Relaxed structures from a DFT study of one He atom in amorphous In2O3

They can include metastable forms, forms that only their symmetry keeps from distorting, and reference structures, such as a clean host or a free molecule. Many lattices were held, and may come from another functional. Learned potentials proposed many of the starting structures, and made any amorphous part.

A cell of the film with one added He (1 He, 42 In and 63 O atoms), relaxed in r2SCAN+rVV10:
106
Lattice="11.0114 0.0667 -0.1634 0.0667 11.1429 -0.1316 -0.1634 -0.1316 11.095" pbc="T T T"
O 6.414 5.62 0.004
In 4.386 9.744 0.103
In 6.125 3.578 0.242
O 0.232 7.869 0.214
O 3.319 0.595 0.463
O 3.974 3.927 0.452
O 0.456 10.611 0.585
In 7.651 0.748 0.73
In 9.773 3.274 0.808
O 2.933 8.436 0.773
In 7.286 8.35 1.09
In 4.553 5.994 1.202
In 10.167 6.541 1.171
O 0.82 2.26 1.379
In 2.063 4.019 1.441
O 6.166 2.01 1.694
O 8.108 10.15 1.705
In 1.257 9.104 1.835
O 10.954 4.72 1.91
O 5.11 10.206 2.053
O 9.054 1.676 2.171
O 2.684 5.879 2.212
O 5.74 7.471 2.208
In 4.343 1.04 2.349
O 8.547 7.204 2.413
O 8.284 4.388 2.658
O 5.561 4.664 2.702
O 3.01 2.709 2.892
O 0.197 7.528 2.991
In 1.276 1.401 3.239
In 9.273 10.933 3.192
O 0.338 10.566 3.263
In 7.344 2.632 3.407
In 6.936 6.039 3.428
O 2.607 8.604 3.618
In 4.719 8.831 3.564
In 10.093 4.435 3.803
O 2.853 0.189 3.949
In 1.942 6.594 4.043
In 4.442 3.681 4.134
O 5.362 1.798 4.254
In 9.662 7.824 4.263
O 0.277 2.691 4.546
O 8.121 1.083 4.611
O 5.417 7.102 4.803
O 8.735 9.622 4.87
In 1.502 9.871 4.943
O 2.995 4.852 5.001
O 8.745 3.653 5.194
O 0.313 5.606 5.154
O 8.136 6.634 5.181
O 5.476 9.95 5.212
In 4.079 0.608 5.657
O 5.881 4.397 5.728
In 9.753 1.928 5.836
O 0.101 8.444 5.852
In 7.044 -0.027 6.053
O 0.088 0.165 6.057
In 1.506 3.759 6.086
O 2.578 7.283 6.082
In 4.266 5.966 6.313
In 6.639 7.959 6.285
O 2.825 2.153 6.409
O 2.707 10.458 6.569
In 8.139 4.988 6.652
In 9.933 9.973 6.868
O 5.549 1.056 7.15
In 0.701 6.774 7.128
O 8.736 0.672 7.235
O 0.059 2.73 7.399
O 7.431 9.513 7.354
In 5.754 3.118 7.478
In 1.416 0.979 7.603
O 4.955 7.621 7.588
O 10.003 5.644 7.665
In 3.219 8.768 7.683
O 7.795 3.342 7.922
O 1.713 4.878 7.886
O 7.289 6.479 7.953
O 4.623 4.851 8.068
O 9.977 8.463 8.28
O 1.672 7.799 8.662
O 0.317 11.006 8.848
In 8.7 1.778 9.025
In -0.009 4.156 9.092
O 3.993 10.059 9.092
In 8.988 6.794 9.166
O 2.343 1.976 9.31
In 5.582 6.44 9.313
In 6.969 9.681 9.347
O 5.137 2.729 9.482
In 3.192 4.12 9.481
In 4.223 0.915 9.645
O 8.596 11.034 9.889
O 10.424 2.502 9.993
In 10.241 9.604 10.036
He 1.88 9.666 10.031
O 3.73 6.196 10.269
O 9.532 5.282 10.53
In 1.836 6.934 10.522
O 5.788 8.296 10.48
O 8.413 8.323 10.486
O 5.871 -0.059 10.646
O 1.374 4.778 10.599
In 1.075 0.945 10.762
O 7.839 2.551 10.861

A cell of the film with one added He (1 He, 42 In and 63 O atoms), relaxed in r2SCAN+rVV10:
106
Lattice="11.0114 0.0667 -0.1634 0.0667 11.1429 -0.1316 -0.1634 -0.1316 11.095" pbc="T T T"
O 6.384 5.615 0.015
In 6.124 3.575 0.203
In 4.291 9.666 0.166
O 0.157 7.802 0.255
O 3.953 3.866 0.441
O 0.406 10.534 0.577
O 3.192 0.569 0.692
In 7.629 0.725 0.701
In 9.761 3.265 0.779
O 2.846 8.372 0.824
In 7.227 8.356 1.119
In 4.523 5.946 1.229
In 10.091 6.496 1.223
O 0.787 2.224 1.383
In 2.038 3.974 1.453
O 6.14 1.987 1.642
O 8.101 10.143 1.695
O 10.933 4.69 1.931
In 1.193 9.057 1.869
O 9.035 1.671 2.114
O 5.117 10.153 2.056
O 2.659 5.832 2.24
O 5.699 7.435 2.228
In 4.365 1.009 2.425
O 8.495 7.214 2.449
O 8.267 4.394 2.702
O 5.55 4.643 2.709
O 2.995 2.713 2.932
O 0.156 7.492 3.034
In 9.306 10.943 3.142
In 1.31 1.38 3.241
O 0.366 10.556 3.271
In 7.335 2.617 3.367
In 6.907 6.024 3.469
O 2.587 8.565 3.644
In 4.694 8.796 3.586
In 10.093 4.41 3.828
O 2.889 0.162 3.971
In 1.917 6.567 4.077
O 5.386 1.814 4.197
In 4.436 3.691 4.161
In 9.628 7.832 4.301
O 0.291 2.665 4.546
O 8.189 1.105 4.562
O 5.374 7.083 4.844
O 8.768 9.664 4.854
O 2.994 4.86 5.033
In 1.53 9.844 4.976
O 8.777 3.649 5.244
O 0.311 5.571 5.196
O 8.104 6.649 5.214
O 5.522 9.92 5.178
In 4.148 0.59 5.633
O 5.87 4.413 5.741
In 9.796 1.907 5.828
In 7.219 11.055 5.837
O 0.088 8.433 5.88
O 0.153 0.151 6.07
In 1.522 3.733 6.094
O 2.535 7.286 6.149
In 6.585 7.961 6.322
O 2.87 2.141 6.415
In 4.223 5.987 6.366
O 2.767 10.432 6.575
In 8.105 4.981 6.662
O 5.748 1.118 6.913
In 10.012 9.976 6.929
O 8.792 0.65 7.223
In 0.666 6.755 7.167
O 0.103 2.687 7.406
O 7.404 9.512 7.36
In 5.741 3.104 7.475
In 1.464 0.947 7.629
O 9.982 5.6 7.713
O 4.896 7.674 7.657
In 3.139 8.799 7.825
O 1.71 4.856 7.906
He 3.938 0.744 7.971
O 7.768 3.366 7.971
O 7.241 6.469 7.972
O 4.616 4.845 8.094
O 9.901 8.396 8.277
O 1.576 7.803 8.74
O 0.348 10.887 8.823
In 8.635 1.749 9.003
In -0.015 4.088 9.089
In 8.938 6.718 9.208
In 5.539 6.442 9.339
O 3.599 10.145 9.328
O 2.268 1.961 9.404
In 6.971 9.642 9.357
O 5.092 2.668 9.465
In 3.16 4.112 9.485
O 8.585 10.994 9.878
O 10.382 2.433 9.972
In 10.229 9.507 10.028
In 4.097 0.982 10.055
O 3.685 6.174 10.302
O 5.728 8.297 10.489
O 8.357 8.27 10.504
O 5.892 11.039 10.501
O 1.332 4.736 10.617
O 9.475 5.21 10.589
In 1.772 6.884 10.568
In 0.98 0.872 10.77
O 7.811 2.528 10.838

A cell of the film with one added He (1 He, 42 In and 63 O atoms), relaxed in r2SCAN+rVV10:
106
Lattice="11.1558 -0.2414 0.0175 -0.2444 11.0347 -0.1918 0.016 -0.192 11.0832" pbc="T T T"
O 10.374 3.583 0.175
O 7.668 5.634 0.157
O 2.32 7.485 0.322
O 2.484 10.463 0.347
In 4.363 0.908 0.368
O 0.268 1.102 0.41
In 6.469 9.679 0.543
O 5.036 8.045 0.638
In 9.581 10.617 0.843
He 7.131 1.153 1.037
O 2.708 2.172 0.995
In 6.542 3.987 1.039
O 2.029 4.726 1.012
In 8.75 7.294 1.01
In 0.739 6.404 1.372
O 5.319 2.321 1.744
O 8.127 9.281 1.79
O 4.916 10.54 1.767
In 9.755 3.067 2.043
In 1.618 0.711 2.102
O 5.088 5.12 2.105
In 3.512 8.727 2.147
In 3.589 3.615 2.251
O 10.474 7.418 2.27
O 9.031 1.159 2.352
O 10.823 10.381 2.614
O 7.889 3.846 2.674
O 10.795 4.729 2.878
O 7.901 6.825 2.957
O 1.915 7.453 2.974
O 0.453 2.395 3.161
O 2.338 10.286 3.167
In 5.413 0.876 3.493
In 0.479 8.945 3.514
In 5.978 6.294 3.593
O 4.479 7.762 3.782
O 3.534 1.815 3.928
In 7.952 8.871 3.902
O 2.864 4.495 3.98
In 9.84 6.191 4.027
In 10.121 0.869 4.131
In 0.857 4.035 4.412
O 6.234 10.346 4.357
In 7.355 3.559 4.643
In 2.7 6.581 4.72
O 9.816 8.124 4.789
O 8.787 10.465 4.977
O 6.024 2.024 5.149
O 5.699 4.858 5.117
In 2.505 0.355 5.242
O 0.63 6.062 5.226
O 6.857 7.598 5.309
O 1.134 9.322 5.442
O 8.822 2.222 5.484
In 4.125 3.35 5.496
O 8.731 5.077 5.471
O 0.412 0.758 5.588
In 5.176 8.948 5.558
In 7.518 0.492 6.222
O 3.773 10.495 6.231
O 3.678 7.683 6.349
O 0.365 3.59 6.431
O 2.933 5.162 6.444
In 10.214 9.565 6.371
O 2.751 2.06 6.614
In 7.952 6.455 6.844
In 9.487 3.654 6.971
In 2.175 9.004 7.157
O 6.235 9.766 7.269
In 1.086 5.473 7.404
In 4.593 6.028 7.365
In 0.512 1.629 7.469
O 4.821 3.859 7.566
O 9.195 7.984 7.698
O 9.046 -0.233 7.803
O 0.454 10.468 7.798
O 6.822 1.395 8.025
O 7.859 4.426 8.131
O 6.382 6.804 8.084
O 10.291 5.348 8.236
O 1.278 7.435 8.214
In 5.013 0 8.325
In 3.192 2.867 8.482
O 10.073 2.368 8.57
In 7.76 9.245 8.658
O 2.926 9.96 8.806
In 6.25 3.241 8.92
In 10.634 7.396 9.218
In 8.566 1.203 9.349
O 1.638 1.662 9.269
O 1.989 4.4 9.26
O 4.104 6.832 9.283
O 4.592 1.724 9.548
In 1.018 10.658 9.837
In 9.202 4.486 9.949
O 5.214 10.211 10.098
In 6.112 6.492 10.2
In 3.561 8.644 10.265
O 5.172 4.52 10.41
O 7.567 8.008 10.371
O 8.057 10.629 10.415
O 7.663 2.817 10.47
O 10.625 9.083 10.468
In 3.212 5.499 10.629
In 1.103 2.899 10.887
O 10.32 6.168 10.893

A cell of the film with one added He (1 He, 42 In and 63 O atoms), relaxed in r2SCAN+rVV10:
106
Lattice="11.1558 -0.2414 0.0175 -0.2444 11.0347 -0.1918 0.016 -0.192 11.0832" pbc="T T T"
O 10.395 3.622 0.188
O 7.676 5.642 0.163
In 4.378 0.899 0.349
O 2.357 7.463 0.349
O 2.481 10.495 0.298
O 0.261 1.117 0.413
O 5.052 8.034 0.638
In 6.462 9.695 0.557
In 9.543 10.655 0.84
O 2.73 2.168 0.996
In 6.571 3.964 1.04
O 2.041 4.712 1.022
In 8.747 7.301 1.021
He 0.798 9.061 1.048
In 0.74 6.37 1.392
O 5.402 2.256 1.708
O 8.13 9.28 1.795
O 4.887 10.509 1.769
In 9.753 3.066 2.04
In 1.61 0.709 2.09
O 5.102 5.07 2.116
In 3.515 8.695 2.15
O 8.971 1.176 2.348
In 3.611 3.579 2.264
O 10.463 7.383 2.296
O 10.793 10.386 2.612
O 7.909 3.88 2.687
O 10.802 4.716 2.894
O 7.891 6.829 2.964
O 1.9 7.449 2.985
O 2.313 10.273 3.144
O 0.441 2.387 3.151
In 5.455 0.866 3.468
In 0.455 8.944 3.526
In 5.98 6.276 3.594
O 4.474 7.734 3.782
O 3.567 1.81 3.902
In 7.949 8.866 3.908
O 2.865 4.479 3.983
In 9.836 6.179 4.037
In 10.103 0.867 4.12
O 6.239 10.328 4.345
In 0.858 4.02 4.42
In 7.365 3.551 4.646
In 2.695 6.569 4.722
O 9.809 8.121 4.799
O 8.783 10.465 4.991
O 6.042 2.006 5.143
O 5.705 4.842 5.116
In 2.507 0.35 5.221
O 0.627 6.056 5.235
O 6.848 7.589 5.312
O 1.132 9.33 5.438
O 8.832 2.222 5.491
In 4.137 3.34 5.491
O 8.728 5.077 5.483
O 0.415 0.771 5.566
In 5.176 8.942 5.555
In 7.514 0.493 6.229
O 3.777 10.494 6.211
O 3.677 7.68 6.347
O 0.365 3.595 6.44
O 2.93 5.159 6.449
In 10.208 9.568 6.376
O 2.757 2.057 6.595
In 7.941 6.462 6.844
In 9.486 3.66 6.982
In 2.176 9.003 7.146
O 6.245 9.774 7.262
In 1.087 5.482 7.412
In 4.587 6.026 7.372
In 0.507 1.634 7.454
O 4.825 3.856 7.562
O 9.178 7.994 7.687
O 9.051 -0.225 7.83
O 0.466 10.489 7.77
O 6.824 1.402 8.027
O 7.86 4.432 8.143
O 6.375 6.802 8.089
O 10.291 5.357 8.244
O 1.269 7.448 8.218
In 5.011 -0.004 8.315
In 3.189 2.869 8.466
O 10.079 2.374 8.578
In 7.762 9.265 8.679
O 2.928 9.954 8.789
In 6.25 3.245 8.925
In 10.614 7.412 9.204
O 1.633 1.674 9.261
O 1.999 4.404 9.265
O 4.1 6.827 9.286
In 8.562 1.219 9.357
O 4.589 1.723 9.533
In 1.006 10.68 9.81
In 9.209 4.503 9.956
O 5.207 10.188 10.083
In 6.118 6.5 10.205
In 3.561 8.642 10.26
O 5.188 4.519 10.415
O 7.572 8.025 10.373
O 10.523 9.165 10.358
O 7.677 2.827 10.475
In 3.231 5.485 10.642
O 8.226 -0.339 10.662
In 1.113 2.907 10.887
O 10.332 6.205 10.898

A cell of the film with one added He (1 He, 42 In and 63 O atoms), relaxed in r2SCAN+rVV10:
106
Lattice="11.1558 -0.2414 0.0175 -0.2444 11.0347 -0.1918 0.016 -0.192 11.0832" pbc="T T T"
O 2.013 7.338 -0.069
O 10.346 3.493 0.139
O 7.64 5.646 0.172
In 4.374 0.894 0.328
O 0.326 1.064 0.433
O 2.517 10.358 0.511
In 6.464 9.703 0.567
O 4.952 8.082 0.684
O 2.732 2.148 0.84
O 2.057 4.662 0.918
In 9.598 10.623 0.871
In 8.745 7.288 1.008
In 6.623 3.987 1.114
In 0.759 6.349 1.328
O 5.419 2.262 1.6
He 3.71 6.308 1.773
O 8.135 9.286 1.816
O 4.984 10.564 1.827
In 9.848 3.006 2.056
In 1.719 0.758 2.174
In 3.6 3.582 2.178
O 10.488 7.377 2.234
In 3.579 8.931 2.254
O 9.029 1.124 2.385
O 5.318 4.823 2.526
O 10.861 10.383 2.607
O 8.047 3.861 2.699
O 10.902 4.692 2.815
O 1.985 7.499 2.832
O 7.89 6.821 2.969
O 0.447 2.335 3.243
O 2.29 10.259 3.345
In 5.473 1.024 3.421
O 3.405 1.716 3.528
In 0.499 8.932 3.46
In 5.968 6.404 3.712
O 4.512 7.903 3.84
O 2.886 4.535 3.912
In 8.012 8.88 3.893
In 9.847 6.109 3.95
In 10.15 0.797 4.171
In 0.935 3.989 4.438
O 6.252 10.59 4.465
In 7.351 3.663 4.618
O 9.842 8.062 4.701
In 2.508 6.859 4.811
O 5.804 2.368 4.962
O 8.86 10.393 5.073
In 2.621 0.544 5.209
O 0.533 5.942 5.201
O 6.918 7.748 5.333
O 5.812 5.157 5.42
O 1.24 8.707 5.42
O 8.739 2.187 5.498
In 4.18 3.704 5.451
O 8.736 5.089 5.465
O 0.496 0.516 5.635
In 5.231 9.087 5.581
In 7.63 0.47 6.325
O 2.864 2.294 6.293
In 10.307 9.291 6.332
O 3.735 10.588 6.322
O 0.303 3.43 6.432
O 2.916 5.365 6.366
O 3.804 7.824 6.417
In 7.922 6.439 6.855
In 9.45 3.662 6.966
In 2.218 9.036 7.194
In 1.041 5.401 7.348
In 4.66 6.136 7.324
O 6.352 9.834 7.324
In 0.084 1.359 7.53
O 4.681 3.984 7.67
O 9.228 7.953 7.717
O 0.445 10.229 7.794
O 9.207 -0.125 7.889
O 6.792 1.457 8.024
O 7.797 4.441 8.13
O 6.436 6.911 8.142
O 1.31 7.361 8.132
O 10.268 5.324 8.211
In 3.058 2.727 8.282
In 5.056 -0.004 8.371
O 9.946 2.429 8.631
In 7.877 9.24 8.717
O 2.897 9.955 8.918
In 6.132 3.304 8.957
O 1.497 1.54 9.107
O 1.892 4.26 9.134
O 4.14 6.837 9.279
In 10.758 7.336 9.254
In 8.449 1.258 9.432
O 4.491 1.733 9.466
In 9.173 4.468 9.938
In 1.02 10.593 9.879
O 5.208 10.234 10.123
In 6.082 6.505 10.234
In 3.475 8.559 10.334
In 3.1 5.416 10.403
O 7.538 8.036 10.437
O 7.574 2.856 10.48
O 10.57 9.073 10.45
O 8.032 10.664 10.474
O 5.122 4.558 10.558
In 1.087 2.838 10.784
O 10.264 6.118 10.874

A cell of the film with one added He (1 He, 42 In and 63 O atoms), relaxed in r2SCAN+rVV10:
106
Lattice="11.1558 -0.2414 0.0175 -0.2444 11.0347 -0.1918 0.016 -0.192 11.0832" pbc="T T T"
O 10.384 3.593 0.167
O 7.673 5.641 0.159
O 2.324 7.472 0.335
O 2.47 10.454 0.337
In 4.375 0.885 0.356
O 0.263 1.115 0.412
O 5.03 8.037 0.64
In 6.455 9.693 0.559
In 9.553 10.644 0.846
O 2.732 2.155 0.996
In 6.569 3.966 1.037
O 2.039 4.71 1.022
In 8.749 7.31 1.007
In 0.738 6.392 1.376
O 5.4 2.259 1.707
O 8.122 9.288 1.795
O 4.891 10.518 1.77
In 9.746 3.071 2.028
In 1.612 0.699 2.091
O 5.104 5.074 2.115
In 3.503 8.71 2.141
O 8.976 1.176 2.343
In 3.617 3.577 2.256
O 10.476 7.422 2.262
O 10.802 10.394 2.61
O 7.904 3.879 2.687
O 10.792 4.729 2.861
O 7.896 6.832 2.951
O 1.908 7.454 2.976
O 0.441 2.391 3.148
O 2.318 10.279 3.164
In 5.456 0.875 3.469
In 0.469 8.954 3.509
In 5.984 6.282 3.589
O 4.476 7.74 3.775
O 3.567 1.807 3.91
In 7.937 8.88 3.899
O 2.883 4.47 3.979
In 9.834 6.195 4.004
In 10.103 0.881 4.12
O 6.225 10.336 4.349
In 0.864 4.02 4.4
In 7.372 3.57 4.651
In 2.711 6.56 4.705
O 9.794 8.149 4.761
O 8.765 10.489 4.979
O 6.046 2.02 5.143
O 5.711 4.857 5.125
In 2.505 0.351 5.231
O 0.661 6.014 5.183
O 6.848 7.599 5.308
O 1.113 9.323 5.447
O 8.836 2.239 5.488
In 4.141 3.34 5.493
O 8.745 5.103 5.481
O 0.405 0.765 5.58
In 5.165 8.944 5.552
In 7.503 0.507 6.227
O 3.762 10.485 6.223
O 3.669 7.677 6.345
O 0.384 3.589 6.438
O 2.945 5.153 6.445
In 10.184 9.603 6.365
He 10.866 7.189 6.546
O 2.763 2.051 6.604
In 7.939 6.474 6.849
In 9.506 3.674 6.973
In 2.163 8.993 7.156
O 6.226 9.777 7.258
In 1.124 5.451 7.44
In 4.594 6.027 7.369
In 0.512 1.632 7.465
O 4.828 3.852 7.566
O 9.151 8.01 7.736
O 9.029 -0.223 7.821
O 0.436 10.462 7.797
O 6.817 1.404 8.03
O 7.871 4.441 8.135
O 6.373 6.81 8.093
O 10.318 5.356 8.237
In 4.999 -0.005 8.318
O 1.327 7.423 8.284
In 3.201 2.853 8.477
O 10.076 2.372 8.566
In 7.726 9.267 8.679
O 2.913 9.96 8.8
In 6.258 3.251 8.923
In 10.639 7.414 9.223
O 1.639 1.658 9.266
O 2.007 4.387 9.269
O 4.103 6.816 9.291
In 8.564 1.219 9.356
O 4.594 1.714 9.547
In 1.007 10.661 9.834
In 9.212 4.503 9.948
O 5.202 10.179 10.081
In 6.111 6.497 10.212
In 3.542 8.629 10.253
O 5.183 4.514 10.417
O 7.555 8.028 10.385
O 7.676 2.827 10.47
O 10.593 9.109 10.464
In 3.226 5.486 10.647
O 8.243 -0.35 10.653
In 1.114 2.898 10.891
O 10.32 6.182 10.89

A cell of the film with one added He (1 He, 42 In and 63 O atoms), relaxed in r2SCAN+rVV10:
106
Lattice="11.1558 -0.2414 0.0175 -0.2444 11.0347 -0.1918 0.016 -0.192 11.0832" pbc="T T T"
O 2.009 7.359 -0.074
O 10.358 3.545 0.134
O 7.63 5.61 0.151
In 4.366 0.863 0.361
O 0.261 1.078 0.399
O 2.478 10.389 0.406
In 6.445 9.673 0.549
O 4.92 8.054 0.665
In 9.553 10.604 0.844
O 2.049 4.679 0.923
O 2.725 2.127 0.979
In 8.721 7.273 1
In 6.618 3.919 1.064
In 0.732 6.383 1.309
O 5.409 2.226 1.669
He 3.622 6.333 1.768
O 8.107 9.255 1.796
O 4.954 10.548 1.816
In 9.781 3.028 2.018
In 1.593 0.713 2.095
In 3.631 3.578 2.201
O 10.477 7.401 2.238
In 3.587 8.899 2.239
O 8.988 1.135 2.338
O 5.27 4.902 2.321
O 10.806 10.368 2.603
O 7.972 3.838 2.71
O 10.83 4.725 2.808
O 1.97 7.547 2.85
O 7.914 6.809 2.961
O 0.431 2.374 3.139
O 2.336 10.367 3.2
In 5.482 0.941 3.486
In 0.473 8.935 3.489
In 6.015 6.298 3.666
O 4.518 7.779 3.789
O 3.577 1.878 3.899
O 2.869 4.544 3.884
In 7.976 8.864 3.905
In 9.844 6.164 3.977
In 10.097 0.856 4.128
In 0.886 4.038 4.344
O 6.241 10.389 4.395
In 7.357 3.591 4.659
In 2.706 6.624 4.655
O 9.836 8.097 4.774
O 8.801 10.44 5.001
O 0.653 6.073 5.135
In 2.524 0.375 5.245
O 6.011 2.093 5.155
O 5.716 4.938 5.261
O 6.898 7.617 5.326
O 1.169 9.291 5.407
O 8.803 2.193 5.482
In 4.116 3.392 5.467
O 8.756 5.072 5.462
O 0.412 0.73 5.565
In 5.208 8.959 5.584
In 7.538 0.477 6.253
O 3.704 7.678 6.322
O 3.779 10.498 6.26
O 0.348 3.577 6.35
O 2.954 5.164 6.367
In 10.236 9.521 6.369
O 2.72 2.07 6.565
In 8.016 6.441 6.864
In 9.488 3.619 6.96
In 2.202 8.999 7.135
In 1.075 5.447 7.301
In 4.663 6.003 7.271
O 6.254 9.736 7.306
In 0.506 1.605 7.442
O 4.793 3.838 7.589
O 9.234 7.97 7.725
O 9.058 -0.259 7.833
O 0.473 10.443 7.771
O 6.819 1.375 8.038
O 7.856 4.365 8.13
O 6.429 6.757 8.085
O 1.262 7.4 8.083
O 10.283 5.326 8.19
In 5.027 -0.046 8.357
In 3.187 2.794 8.447
O 10.087 2.331 8.546
In 7.793 9.213 8.688
O 2.901 9.918 8.836
In 6.222 3.221 8.945
O 1.905 4.314 9.123
O 4.132 6.817 9.222
In 10.72 7.351 9.233
O 1.637 1.604 9.255
In 8.566 1.19 9.356
O 4.583 1.69 9.541
In 1.007 10.619 9.831
In 9.183 4.475 9.924
O 5.176 10.175 10.119
In 6.064 6.453 10.196
In 3.479 8.567 10.291
In 3.097 5.447 10.418
O 7.496 7.995 10.4
O 10.577 9.079 10.431
O 7.663 2.79 10.47
O 5.114 4.498 10.462
O 8.005 10.645 10.456
In 1.093 2.861 10.851
O 10.249 6.14 10.868

A cell of the film with one added He (1 He, 42 In and 63 O atoms), relaxed in r2SCAN+rVV10:
106
Lattice="11.0638 -0.0253 -0.0819 -0.0241 11.4041 -0.0858 -0.0819 -0.0889 11.0523" pbc="T T T"
In 1.201 0.386 0.028
In 9.029 1.547 -0.045
In 7.037 4.008 0.148
O 5.21 10.246 0.216
O 7.021 8.071 0.262
O 4.003 7.572 0.574
O 7.803 11.303 0.615
O 10.063 9.13 0.674
In 3.607 3.401 1.04
O 5.249 4.886 1.052
O 8.218 5.446 1.145
O 10.557 0.797 1.209
O 0.01 6.663 1.257
O 2.297 10.34 1.253
O 4.875 1.676 1.436
O 2.465 5.108 1.437
In 8.913 7.396 1.429
O 2.197 1.808 1.489
O 7.918 2.683 1.581
O 10.644 3.897 1.739
In 0.949 8.668 1.754
In 6.091 9.168 1.895
In 9.365 10.488 2.132
In 6.736 1.186 2.362
In 4.037 6.327 2.354
In 3.497 0.303 2.47
In 0.546 2.246 2.655
O 8.034 8.838 2.687
In 8.757 4.306 2.784
In 0.676 5.556 2.95
O 5.414 10.925 2.956
O 1.984 7.342 3.079
O 5.335 7.761 3.165
O 0.026 9.875 3.212
O 9.698 6.131 3.455
O 8.24 0.134 3.562
O 1.441 3.818 3.942
O 2.509 0.509 4.238
O 3.861 5.816 4.331
O 10.899 1.334 4.361
O 6.766 1.956 4.416
O 9.243 3.544 4.645
O 7.093 5.346 4.645
In 6.449 11.086 4.785
O 4.214 2.853 4.879
In 6.369 7.319 4.93
In 0.793 10.852 4.861
In 2.785 7.569 5.02
He 10.669 7.988 5.03
In 8.836 1.521 5.082
In 6.049 3.683 5.417
In 9.131 5.64 5.468
In 0.259 3.195 5.631
In 3.027 4.428 5.59
O 1.993 9.313 5.664
O 6.785 9.259 5.7
O 0.115 5.292 5.814
In 3.437 1.233 5.987
O 4.632 7.853 6.058
O 4.931 11.222 6.179
O 7.909 0.165 6.431
O 8.233 7.313 6.383
O 10.469 10.419 6.426
In 8.672 9.426 6.638
O 2.369 6.25 6.726
O 2.01 3.035 6.825
O 10.039 2.181 6.875
O 4.846 4.814 6.905
O 1.758 0.325 7.199
O 7.005 3.019 7.224
In 5.131 9.486 7.332
O 9.266 5.194 7.664
In 0.46 5.944 7.73
In 4.158 6.685 7.741
In 1.515 9.591 7.676
In 6.607 1.069 7.85
O 4.438 1.85 7.864
O 0.16 7.962 7.955
In 10.568 0.496 8.072
In 8.828 3.242 8.217
In 7.933 6.735 8.478
O 3.382 8.838 8.47
O 5.948 7.692 8.604
In 2.34 1.901 8.669
In 5.05 3.74 8.709
O 8.52 9.061 8.733
O 5.919 10.831 8.826
O 8.678 1.012 8.974
O 0.312 10.408 9.38
O 6.627 5.127 9.47
O 3.849 5.66 9.51
O 0.488 1.756 9.635
O 0.759 5.149 9.634
In 10.46 8.495 9.744
O 2.967 0.058 9.981
O 6.306 2.261 9.951
O 3.58 2.874 10.089
O 9.274 6.752 10.099
In 7.132 9.766 10.158
O 8.976 3.458 10.266
In 4.846 0.815 10.42
In 5.517 6.594 10.565
In 3.277 9.349 10.578
In 2.195 6.196 10.724
O 1.46 8.165 10.694
In 10.209 5.006 10.932

A cell of the film with one added He (1 He, 42 In and 63 O atoms), relaxed in r2SCAN+rVV10:
106
Lattice="11.0638 -0.0253 -0.0819 -0.0241 11.4041 -0.0858 -0.0819 -0.0889 11.0523" pbc="T T T"
In 10.292 5.094 -0.112
In 1.203 0.386 0.028
In 9.036 1.55 -0.044
In 7.04 4.009 0.149
O 7.028 8.075 0.249
O 5.215 10.247 0.211
O 4.002 7.578 0.58
O 7.807 11.31 0.609
O 10.073 9.136 0.673
In 3.61 3.409 1.028
O 5.251 4.888 1.048
O 8.219 5.451 1.148
O 10.563 0.8 1.214
O 0.011 6.664 1.255
O 2.298 10.35 1.256
O 4.881 1.688 1.429
O 2.468 5.111 1.437
In 8.916 7.401 1.429
O 2.197 1.822 1.483
O 7.924 2.689 1.582
O 10.64 3.902 1.75
In 0.953 8.667 1.758
In 6.106 9.17 1.889
In 9.377 10.492 2.136
In 6.746 1.187 2.355
In 4.035 6.328 2.362
In 3.501 0.332 2.462
In 0.549 2.252 2.661
O 8.047 8.855 2.674
In 8.751 4.319 2.794
O 5.428 10.937 2.941
In 0.674 5.561 2.953
O 1.979 7.333 3.086
O 5.409 7.703 3.124
O 0.022 9.85 3.229
O 9.701 6.153 3.456
O 8.249 0.139 3.562
He 3.523 9.449 3.63
O 1.444 3.821 3.945
O 2.503 0.505 4.231
O 3.849 5.82 4.342
O 10.9 1.337 4.364
O 6.773 1.956 4.412
O 9.248 3.553 4.65
O 7.099 5.342 4.647
In 6.451 11.087 4.779
O 4.223 2.845 4.874
In 6.347 7.304 4.94
In 0.784 10.848 4.869
In 8.84 1.524 5.082
In 2.71 7.518 5.062
In 6.059 3.679 5.416
In 9.139 5.664 5.466
In 0.256 3.209 5.631
In 3.037 4.412 5.595
O 1.93 9.275 5.679
O 6.774 9.253 5.693
O 0.124 5.315 5.807
In 3.433 1.23 5.98
O 4.597 7.857 6.045
O 4.914 11.209 6.157
O 7.902 0.165 6.428
O 8.22 7.312 6.389
O 10.454 10.428 6.424
In 8.667 9.42 6.631
O 2.01 3.023 6.821
O 2.369 6.214 6.764
O 10.041 2.186 6.876
O 4.855 4.814 6.902
O 1.759 0.314 7.194
O 7.01 3.02 7.226
In 5.123 9.486 7.323
O 9.273 5.196 7.662
In 0.447 5.939 7.742
In 4.167 6.684 7.745
In 1.508 9.587 7.688
In 6.61 1.071 7.851
O 4.444 1.847 7.855
O 0.148 7.959 7.954
In 10.563 0.496 8.072
In 8.831 3.245 8.218
In 7.932 6.735 8.483
O 3.38 8.838 8.472
O 5.946 7.691 8.596
In 2.342 1.892 8.664
In 5.054 3.739 8.707
O 8.519 9.063 8.73
O 5.915 10.831 8.818
O 8.678 1.016 8.974
O 0.31 10.409 9.381
O 6.63 5.129 9.47
O 3.855 5.661 9.515
O 0.49 1.753 9.633
O 0.76 5.142 9.642
In 10.456 8.496 9.746
O 6.307 2.264 9.948
O 2.969 0.059 9.979
O 3.581 2.873 10.08
O 9.277 6.75 10.099
In 7.135 9.773 10.15
O 8.979 3.46 10.267
In 4.849 0.816 10.417
In 5.518 6.594 10.574
In 3.28 9.351 10.581
In 2.196 6.199 10.724
O 1.462 8.167 10.694
